Calculated properties

HSE06 run on Pr₂(HPO₃)₃·H₂O in P2₁/c, Ca(Pr) defect, crystallographic site 4e, x/a = 0.09, y/b = 0.21, z/c = 0.46 (remark: further charges may be stable; 4f levels left out) finished: transition level above valence band (0/-1) = 0.87 eV, transition level below conduction band (0/-1) = 6.56 eV